Ti₂TaCo₈Al (space group Pmm2, no. 25), vanadium substituting for Ti (next to 2 Al, 12 Co and 2 Ti), 1 in every 4 substituted / PBEsol / density of states within about 0.4 eV of the Fermi level 1.397 states/eV per atom / spin polarisation near the Fermi level -10.59 % / net spin moment of the cell 3.946 μB / largest spin moment on one atom 0.318 μB
orthorhombic CoSe₂ (space group Pnnm, no. 58) / HSE06 / density of states within about 0.4 eV of the Fermi level 0.594 states/eV per atom
CsCl-type RuSi (space group Pm-3m) / WC / density of states within about 0.4 eV of the Fermi level 0.149 states/eV per atom
Ta2AlC MAX phase (space group P63/mmc), Re substituting for Al, 1 in 8 / HISS+SOC / density of states within about 0.4 eV of the Fermi level 0.288 states/eV per atom
MoN (space group P3m1, no. 156), Bi substituting for Mo (BiMo), 1 in every 18 substituted / PBEsol / density of states within about 0.4 eV of the Fermi level 0.530 states/eV per atom
Ta₂NbRu₄Co₅ (space group Pm, no. 6), neutral Co-site vacancy (VCo) (next to 4 Co, 2 Nb, 4 Ru and 2 Ta), simulation box of 24 atoms / HSE06 / density of states within about 0.4 eV of the Fermi level 0.631 states/eV per atom
Ca4CoNi3O4 (space group Fmmm) / r2SCAN / density of states within about 0.4 eV of the Fermi level 0.205 states/eV per atom / spin polarisation near the Fermi level -61.04 % / largest spin moment on one atom 1.219 μB
SrMgHfZrSb₄ (space group P1̄, no. 2) / MS-PBEl (remark: doubtful) / density of states within about 0.4 eV of the Fermi level 0.294 states/eV per atom
Ta₈Mo (space group I4/mmm, no. 139) / HSE06 / density of states within about 0.4 eV of the Fermi level 1.057 states/eV per atom
Zr₂CrTi₂Mn (space group Cmcm, no. 63) / HSE06 (remark: doubtful: it relaxed to a cell whose proportions differ from the given one's by over 8%) / density of states within about 0.4 eV of the Fermi level 0.652 states/eV per atom
Hf3Ti2W3C4 (space group P3m1), neutral Hf vacancy (site 2 of 3), 48-atom cell / r²SCAN+SOC (remark: doubtful: the cells may differ in a second way, such as a distortion that only some of them made, so their differences needn't come from the stated change) / density of states within about 0.4 eV of the Fermi level 0.677 states/eV per atom
Pt₂GeSi₂ (space group P1̄, no. 2) / HSE06 / density of states within about 0.4 eV of the Fermi level 0.252 states/eV per atom